Simulation summary

Compound & Symmetry & Case & Method & Remark & Calculated band-gap energy [eV] & experiment \\
\hline
AuCu2GaS4 & I-42m & -2% biaxial strain in the (001) plane & HSE06 hybrid DFT & - & 0.0 & - \\
monoclinic AlAsS2 & #13 & at p = 1.5 GPa & DFT-LDA & - & 0.0 & - \\
orthorhombic ordered Cs2AuAs0.5P0.5 & #38 & -0.8% [100] uniaxial strain & M06 & - & 2.1 & - \\
Co2Ni2Cu3 & Imm2 & at 8 GPa & HISS & - & 0.0 & - \\
Rb2SrCaAsP & Pm & +3% uniaxial strain along [100], other dimensions held & r2SCAN meta-GGA & - & 1.6 & - \\
C10H14O4Pt & P-1 & at 6 GPa & r2SCAN+rVV10 & - & 2.2 & - \\
hexagonal Al3Cu2Sc & #191 & at the lattice parameters of YCu2Al3 & rMS-RPBEl & - & 0.0 & - \\
monoclinic Cu2IrNi & #12 & ε_biax = +2% in the (100) plane & HSE12s+SOC & - & 0.0 & - \\
monoclinic ordered ZnGa0.5Al0.5 & #12 & ε_biax = +2.4% in the (001) plane & HSE06 hybrid DFT & - & 0.0 & - \\
rhombohedral AsIn7P2Sb4 & #160 & - & HSE12s & - & 0.0 & - \\
β-BW & - & biaxially strained by +2.4% in the (001) plane, cell otherwise fixed & HSE06 hybrid DFT & - & 0.0 & unstrained BW (β, orthorhombic Bf CrB-type, Cmcm): band gap 0 eV (metallic, no gap) \\
rhombohedral Ag6AsPS6 & #146 & at p = 1 GPa & r2SCAN meta-GGA & - & 1.3 & - \\
rhombohedral CPb2Si & #160 & at p = 0.5 GPa & r2SCAN+rVV10 & - & 0.0 & - \\
B5PAs3Sb & R3m & +3% biaxial strain in the (10-10) plane, other dimensions held & HSE06 hybrid DFT & - & 0.9 & - \\
trigonal Cl6CsHgTl & #149 & +3% [11-20] uniaxial strain & HSE06 hybrid DFT & - & 3.3 & - \\
Ca2CoNi3 & C2/m & - & HSE06 hybrid DFT & doubtful: the cell isn't fully relaxed & 0.0 & - \\
TaMnCo2 & P4/mmm & spins up-up-down & MS-PBEl & - & 0.0 & - \\
W2Ta3Ni & Cm & on the lattice of W2Mo3Ni & HISS & - & 0.0 & - \\
VSnS2Se2 & P-3m1 & on the lattice of NbSnS2Se2 & r2SCAN+rVV10 & - & 0.0 & - \\
NbNi2 & I4/mmm & - & r2SCAN+rVV10 & - & 0.0 & - \\
monoclinic HfNbPt2S8 & #10 & - & r2SCAN+D3(BJ) & - & 0.0 & - \\
tetragonal Hg2PoTe & #123 & +1% [110] uniaxial strain & MS-B86bl & - & 0.0 & - \\
Ni3Cu & Pmmn & - & PBEsol+DMFT & - & 0.0 & - \\
ZrTaMo2S8 & Pmm2 & +2% biaxial strain in the (010) plane, other dimensions held & vdW-DF-C09 & - & 0.0 & - \\